First-principles data

When orthorhombic Ca1 Pt1 Sn1 (#62) is calculated with r2SCAN, the ρ_calc is 8.75 g cm⁻³, the energy above the convex hull of competing phases is -81 meV atom⁻¹, the crystal binding energy relative to isolated atoms is 4.68 eV atom⁻¹ and the DOS at EF is 0.38 per eV per atom.

When trigonal Cs1 Sc6 Te8 (#147) is calculated with r2SCAN, the ρ_calc is 5.14 g cm⁻³, the energy above the convex hull of competing phases is 1 meV atom⁻¹, the crystal binding energy relative to isolated atoms is 4.31 eV atom⁻¹ and the DOS at EF is 0.48 per eV per atom.

We ran r2SCAN on orthorhombic Ca1 O5 Pd2 (#63) and found that its ρ_calc is 5.95 g cm⁻³, its energy above the convex hull of competing phases is 79 meV atom⁻¹ and its crystal binding energy relative to isolated atoms is 4.23 eV atom⁻¹.

We ran r2SCAN+rVV10 on Mg7Hg8ReSe8S8 (R3m) and found that its ρ_calc is 5.77 g cm⁻³, its energy above the convex hull of competing phases is 219 meV atom⁻¹ and its crystal binding energy relative to isolated atoms is 2.97 eV atom⁻¹.

We ran r2SCAN on trigonal Hf3 Ni1 S6 (#157) and found that its ρ_calc is 6.54 g cm⁻³ and its crystal binding energy relative to isolated atoms is 5.77 eV atom⁻¹.

When Na2LiCaCuMo3O12 (Ibca) is calculated with r2SCAN, the ρ_calc is 4.11 g cm⁻³, the energy above the convex hull of competing phases is 59 meV atom⁻¹ and the crystal binding energy relative to isolated atoms is 5.23 eV atom⁻¹.

We ran r2SCAN on trigonal Au6 Ni15 Si1 (#143) and found that its ρ_calc is 12.52 g cm⁻³, its energy above the convex hull of competing phases is 84 meV atom⁻¹, its crystal binding energy relative to isolated atoms is 4.31 eV atom⁻¹ and its DOS at EF is 0.80 per eV per atom.

When tetragonal As5 Se4 Ta18 (#129) is calculated with r2SCAN+rVV10, the ρ_calc is 13.39 g cm⁻³, the energy above the convex hull of competing phases is 41 meV atom⁻¹, the crystal binding energy relative to isolated atoms is 7.02 eV atom⁻¹ and the DOS at EF is 0.34 per eV per atom.

When tetragonal Ba1 Fe1 Mg1 O5 Tb1 (#99) is calculated with HSE06, the ρ_calc is 6.56 g cm⁻³ and the energy above the convex hull of competing phases is 43 meV atom⁻¹.

When Hf8CN4 (R-3m) is calculated with r2SCAN, the ρ_calc is 13.26 g cm⁻³, the energy above the convex hull of competing phases is 59 meV atom⁻¹, the crystal binding energy relative to isolated atoms is 7.34 eV atom⁻¹ and the DOS at EF is 0.45 per eV per atom.

We ran r2SCAN on orthorhombic Co3 Hf1 Sc1 Si3 Zr1 (#33) and found that its ρ_calc is 7.26 g cm⁻³, its energy above the convex hull of competing phases is 2 meV atom⁻¹, its crystal binding energy relative to isolated atoms is 5.72 eV atom⁻¹ and its DOS at EF is 0.39 per eV per atom.

We ran r2SCAN+rVV10 on triclinic Cd12 Ge1 Hg5 S12 Se6 (#1) and found that its ρ_calc is 5.83 g cm⁻³, its energy above the convex hull of competing phases is 55 meV atom⁻¹ and its crystal binding energy relative to isolated atoms is 2.69 eV atom⁻¹.

When trigonal Ca2 S1 Se1 (#156) is calculated with r2SCAN+rVV10, the ρ_calc is 3.25 g cm⁻³, the energy above the convex hull of competing phases is 35 meV atom⁻¹ and the crystal binding energy relative to isolated atoms is 4.93 eV atom⁻¹.

When CsAl2Ti2F15 (C2) is calculated with r2SCAN, the ρ_calc is 3.44 g cm⁻³, the energy above the convex hull of competing phases is 16 meV atom⁻¹ and the crystal binding energy relative to isolated atoms is 5.23 eV atom⁻¹.

We ran r2SCAN on In3GaO6 (Pmmn) and found that its ρ_calc is 6.82 g cm⁻³, its energy above the convex hull of competing phases is 44 meV atom⁻¹ and its crystal binding energy relative to isolated atoms is 4.57 eV atom⁻¹.

When cubic Br3 Cs1 Hg1 (#221) is calculated with r2SCAN+rVV10, the ρ_calc is 5.57 g cm⁻³, the energy above the convex hull of competing phases is 15 meV atom⁻¹, the crystal binding energy relative to isolated atoms is 2.36 eV atom⁻¹ and the DOS at EF is 0.14 per eV per atom.